DFT results

- ordered Al0.5In0.5GaO3 (space group No. 146), lattice fixed to that of ScInGa2O6: PBEsol ⟨dNN⟩ 1.980 Å, average Al-site bond length (6 nearest neighbors) 1.971 Å
- AgInNi (space group No. 156), -1% [1-100] uniaxial strain: PBEsol average lateral strain 0.442 %
- ordered AgAsS1.5Te1.5 (space group No. 8), biaxially strained by +0.5% in the (001) plane: PBE density of electronic states g(E) within roughly 0.2 eV on either side of the Fermi level 0.352 states/eV per atom, energy relative to the unstrained structure 0.015 meV atom⁻¹, direction-averaged in-plane stress σip (positive for tension) 0.124 GPa
- ordered WS0.25Se1.75 (space group No. 156), (0001) biaxial strain, ε∥ = +2.4%, ε⊥ = 0: PBE+D3(BJ) hole conductivity effective mass (directional harmonic mean) 0.850 m_0, energy relative to the unstrained structure 16.13 meV atom⁻¹, direction-averaged in-plane stress σip (positive for tension) 5.339 GPa
- Mo2NiSi4Ti (space group No. 6): SevenNet-0 (machine-learned potential) (remark: doubtful: it relaxed to a cell whose proportions differ from the given one's by over 8%) cell volume per atom 13.8 Å³ per atom
- NiV2O6 (space group P-1), +2% uniaxial strain along [001]: PBEsol largest local magnetic moment (spin contribution) 1.383 μB, energy relative to the unstrained structure 1.913 meV atom⁻¹, σ (uniaxial, tension positive) 2.913 GPa
- AsPPbSi (space group No. 160): MACE-MPA-0+D3(BJ) (machine-learned potential) cell volume per atom 26.4 Å³ per atom
- HfSSe (space group No. 156), biaxially strained by -1% in the (0001) plane: PBE+D3(BJ) (remark: without LO-TO splitting) highest Γ-point phonon frequency 310 cm-1
- W3Mo5N8 (space group P-6m2): LDA (remark: doubtful: it includes the strain energy of another functional's geometry) ΔHf -0.96 eV atom⁻¹
- AlBNSb (space group Pmm2): PBEsol cell length a 2.767 Å, b lattice parameter 3.780 Å, lattice constant c 5.517 Å, ρ 4.996 g/cm^3, ⟨dNN⟩ 1.887 Å
- ordered In0.375Ga0.5Al0.125Se (space group No. 156), -1% [1-100] uniaxial strain: HSE06@PBE calculated energy band gap 1.38 eV
- Al2AsInSr (space group No. 156): r2SCAN density of electronic states g(E) within roughly 0.2 eV on either side of the Fermi level 0.355 states/eV per atom
- Pb3SnS4 (space group P4/mmm), +2.4% biaxial strain in the (110) plane, other dimensions held: PET-OMat-S (machine-learned potential) energy relative to the unstrained structure 11.83 meV atom⁻¹, direction-averaged in-plane stress σip (positive for tension) 2.785 GPa
- Ag3Au3Sn2 (space group No. 6): SCAN (remark: doubtful: it includes the strain energy of another functional's geometry) ΔHf 0.10 eV atom⁻¹
- CrO8Ta2V (space group No. 65): PBE+U cell length a 6.579 Å, b lattice parameter 6.714 Å, lattice constant c 6.200 Å
- FeNi2Pt (space group No. 65): EAM (force field) cell volume per atom 11.4 Å³ per atom